Calculations on triclinic CuIn₃Se₅ (copper indium selenide) (space group #1) with an independent-particle absorption spectrum (r2SCAN, shifted to HSE06's gap) yield a computed offset of the absorption edge above Eg of 0.08 eV, a birefringence value (Δn) at λ = 589 nm of 0.131 and a RI at 589 nm of 3.04.

Calculations on triclinic BaY₂Se₄O₁₂ (space group #2) (gap: HSE06, wavelength: 589, thickness: 500) with an independent-particle absorption spectrum (r2SCAN, shifted to HSE06's gap) yield a computed offset of the absorption edge above Eg of 0.05 eV, a RI at 589 nm of 1.78 and a birefringence value (Δn) at λ = 589 nm of 0.109.

Calculations on rhombohedral Al₂ScCON (space group #166) with an independent-particle absorption spectrum (r2SCAN, shifted to HSE06's gap) yield a computed offset of the absorption edge above Eg of 1.65 eV, a birefringence value (Δn) at λ = 589 nm of 0.038 and a RI at 589 nm of 2.65.

Calculations on Na2MgSnTe4 (space group C2) with an independent-particle absorption spectrum (r2SCAN+rVV10, shifted to G0W0's gap) yield a computed offset of the absorption edge above Eg of 0.26 eV, a birefringence value (Δn) at λ = 589 nm of 0.302 and a RI at 589 nm of 2.84.

Calculations on monoclinic Ba₃Si₂As₄ (space group #15) with an independent-particle absorption spectrum (r2SCAN, shifted to HSE06's gap) yield a computed offset of the absorption edge above Eg of 0.29 eV, a birefringence value (Δn) at λ = 589 nm of 0.135 and a RI at 589 nm of 3.50.

With an independent-particle absorption spectrum (r2SCAN+D4, shifted to HSE06's gap), we obtain for orthorhombic Y₂Te₃ (yttrium telluride) (space group #70) a computed offset of the absorption edge above Eg of 0.88 eV, a birefringence value (Δn) at λ = 589 nm of 0.061 and a RI at 589 nm of 3.54.

Calculations on HfGeO4 (space group I41/a) with an independent-particle absorption spectrum (r2SCAN, shifted to HSE06's gap) yield a computed offset of the absorption edge above Eg of 0.23 eV, a birefringence value (Δn) at λ = 589 nm of 0.051 and a RI at 589 nm of 2.03.

With an independent-particle absorption spectrum (r2SCAN, shifted to HSE06's gap), we obtain for orthorhombic Ba₂Sc₂O₅ (barium scandium oxide) (space group #46) a computed offset of the absorption edge above Eg of 0.48 eV, a birefringence value (Δn) at λ = 589 nm of 0.023 and a RI at 589 nm of 1.98.